Calculated properties

hybrid DFT (HSE06) run on hexagonal BN, N–O defect pair (N_B–O_N), at the measured lattice, charge 0, spin 1/2, about Cs symmetry, nucleus: N with 2 N at 1.39 Å, part of the defect and with the most spin finished: principal ¹⁴N hyperfine value (smallest in size) = 0.70 MHz, principal ¹⁴N hyperfine value (middle in size) = 2.23 MHz, principal ¹⁴N hyperfine value (largest in size) = 124 MHz, core-polarization part of the isotropic ¹⁴N hyperfine coupling = -40.3 MHz
hybrid DFT (HSE06) run on w-AlN, Y–Zn defect pair (Y_Al–Zn_Al), charge +1, spin 1, about C1 symmetry, nucleus: N with 3 Al at 1.91 Å and 1 Zn at 2.19 Å, 3.31 Å from the atom with the most spin finished: principal ¹⁴N hyperfine value (smallest in size) = -6.32 MHz, principal ¹⁴N hyperfine value (middle in size) = -6.41 MHz, principal ¹⁴N hyperfine value (largest in size) = 36.0 MHz, core-polarization part of the isotropic ¹⁴N hyperfine coupling = -14.1 MHz
hybrid DFT (HSE06) run on alpha-GaN, Ca–S defect pair (Ca_Ga–S_N), charge +1, spin 1/2, about Cs symmetry, nucleus: N with 4 Ga at 1.92 to 1.96 Å, 2.86 Å from the atom with the most spin, mean of 2 alike finished: principal ¹⁴N hyperfine value (smallest in size) = 0.88 MHz, principal ¹⁴N hyperfine value (middle in size) = 0.90 MHz, principal ¹⁴N hyperfine value (largest in size) = 11.0 MHz, core-polarization part of the isotropic ¹⁴N hyperfine coupling = -3.30 MHz